Calculated properties

## low quartz (silicon(IV) oxide), substitutional C on the Si site (C_Si), in its lowest form at each charge
DD-r²SCAN results
remark: the supercell may bias an open shell's anisotropy; not checked against measurements
rate of change of the formation energy with equibiaxial tensile strain in (001), charge +1, Fermi level at the top of the valence band: 72 meV/%
minimum ∂E_form/∂ε over orientations, uniaxial tension along [100] with lateral relaxation, charge state +1, Fermi level at Ev: 4 meV/%
max. dE_f/dε over orientations (uniaxial stress ∥ [100], tensile ε > 0, q = +1, EF = E_VBM): 81 meV/%

## amorphous 2:1:1 indium-gallium-zinc oxide, O atom (bonded to 3 In and 1 Ga at 1.97 to 2.30 Å), defect-free, quenched sample 1
LAK on r²SCAN geometries results
remark: such values missed their lab check; a learned potential made the glass
nuclear quadrupole coupling constant C_Q of ¹⁷O: 2.26 MHz